compound, symmetry, case, functional, result
In5Ga3As5Sb3, Cm, "neutral In interstitial, 48-atom cell", SCAN+rVV10, calculated gap between filled and empty levels 0.000 eV
Nb3W2Mo2, R-3m, -, r2SCAN, lattice constant a 4.536 Å; lattice constant c 19.50 Å; density 12.02 g/cm³; mean distance to the nearest neighbour 2.759 Å; shortest distance between two atoms 2.752 Å